orthorhombic HgCs₂ClBr₃ (#71) | PET-OMAD-S (machine-learned potential) | lowest q = 0 optical phonon frequency ν_opt (minus sign if imaginary): 29.61 cm⁻¹
trigonal GaTaHfC (#164) | HSE06 hybrid DFT | V/N: 15.2 Å^3/atom
monoclinic NiPt₂Co (#10) | SevenNet-l3i5 (machine-learned potential) | V/N: 13.6 Å^3/atom
LuAgSeTe (R-3m) | PET-OMat-S (machine-learned potential) | formation enthalpy: -0.99 eV atom⁻¹
Sr2IrNi (R3m) | rVV10 | V/N: 30.6 Å^3/atom
trigonal Cd₃Ir₂ (#164), on the lattice of Ir2In3 | optB88-vdW | D(E) averaged from about 0.2 eV below to about 0.2 eV above EF: 0.738 states/eV per atom
orthorhombic ordered InAs₀.₂₅Sb₀.₇₅ (#25) | PET-OMat-S (machine-learned potential) | V/N: 34.7 Å^3/atom
Sc2RuIn (P4/mmm), at 1.5 GPa | HSE06 hybrid DFT (remark: without LO-TO splitting) | maximum zone-center phonon frequency (no LO-TO splitting): 315 cm⁻¹
fluorite-type platinum dialuminide, -3.6% uniaxial strain along [001] | HSE12s | D(E) averaged from about 0.2 eV below to about 0.2 eV above EF: 0.337 states/eV per atom | average Fermi velocity: 11.49 10⁵ m/s | E_strained − E_unstrained: 10.76 meV/atom | uniaxial stress (tension positive): -5.048 GPa
orthorhombic ordered Ga₁.₅Al₀.₅NP (#35) | PET-OMAD-S (machine-learned potential) | lowest q = 0 optical phonon frequency ν_opt (minus sign if imaginary): 123.4 cm⁻¹
hexagonal Al₃CoIr₂Ti₃ (#189) | optB88-vdW | calculated bandgap energy: 0.00 eV
rhombohedral ordered Cd₀.₂Zn₀.₈Se₀.₆Te₀.₄ (#160) | r2SCAN meta-GGA | formation enthalpy: -0.67 eV atom⁻¹